[LDA] Mg4ZnSe5 (space group R3m), (11-20) surface, 6.2 Å film: conduction band minimum below the vacuum level = 3.55 eV
[r2SCAN] Sc2SiSe (space group R-3m, rhombohedral), (11-20) facet, d_slab = 3.8 Å: conduction band minimum below the vacuum level = 3.89 eV